Calculations on the point defect Vac$_\text{Hf}^{0}$ in Hf$_{4}$SnGe (P4/mcc) (24-atom cell) with r²SCAN yield an electronic DOS in a window of about ±0.4 eV centered on the Fermi energy of 0.641 states/eV per atom.